Simulation summary

Within G0W0 from r2SCAN, La2GaAlO6 [R-3] (start: r²SCAN) is found to have an excess of the least direct gap over the band gap by G0W0 from r2SCAN of 0.09 eV.